1. LiCoTiNbO6 (#146), element: Li: r2SCAN+U calculated electronic band gap of the fully Li-deintercalated structure 2.62 eV